Sr2HfTiO6 (Amm2, No. 38), ε_biax = -1.6% in the (001) plane | GGA-PBEsol | energy relative to the unstrained structure 7.261 meV/atom | average of the two in-plane principal stresses (tension taken as positive) -5.482 GPa